Simulation summary

DFT (r2SCAN) run on ZnPd₂Si in No. 4 finished: net spin moment = 0.00 μB/atom
DFT (r2SCAN) run on Pd₈Mg₂Sb in No. 12 finished: net spin moment = 0.00 μB/atom